DFT results

Ti2MnCo3 intermetallic in R-3m, No. 166, (21-31) face by r2SCAN => specific surface energy 2.5 J/m2
Ti3O (titanium oxide) in Cmmm, No. 65, (010) face by r2SCAN => specific surface energy 2.0 J/m2
Y3HfN4 (yttrium hafnium nitride) in R-3m, No. 166, (01-15) face by r2SCAN => specific surface energy 1.6 J/m2
Rb6Cu3Mn2TaSe4S8 in Fddd, (011) surface by r2SCAN => specific surface energy 0.2 J/m2
Er6Cu2Al in Immm, (111) surface by r2SCAN => specific surface energy 1.2 J/m2
BSI in Pca21, (130) surface by r²SCAN+rVV10 => specific surface energy 0.2 J/m2
hexagonal SnMn3(10-10) slab by r2SCAN => specific surface energy 1.0 J/m2
Zr3In2N2 (zirconium indium nitride) in R-3m, No. 166, (0001) face by r2SCAN => specific surface energy 0.5 J/m2
Lu2Sc4ReN8 (lutetium scandium rhenium nitride) in C2/m, No. 12, (110) face by r2SCAN => specific surface energy 1.1 J/m2
Cs2Cd3Te4 (cesium cadmium telluride) in Ibam, No. 72, (123) face by r2SCAN => specific surface energy 0.2 J/m2
HfTi4N (hafnium titanium nitride) in C2/c, No. 15, (11-3) face by r2SCAN => specific surface energy 2.3 J/m2
GaAs (gallium arsenide) in P42/mnm, No. 136, (100) face by r2SCAN => specific surface energy 0.5 J/m2; vs observed: GaAs (zinc-blende, F-43m): surface energy 0.86 J/m² ((110) face)